Task: estimate the RPBE result for DB_As (back bonds to 2 Ga + 1 Al) near the Al2O3/GaAs interface on the As-terminated (001) face of GaAs (1.0 Å into the GaAs from interface 2, the lower As-terminated (001) face of GaAs against Al2O3, total charge 0, reaction: As-H → bare As + H on a nearby anion) (remark: one path at one site in one model; not checked against measurements).
Answer: energy of the initial state relative to the neutral passivated site alone 0.07 eV, energy of the transition state relative to the neutral passivated site alone 1.69 eV and energy of the final state relative to the neutral passivated site alone 1.29 eV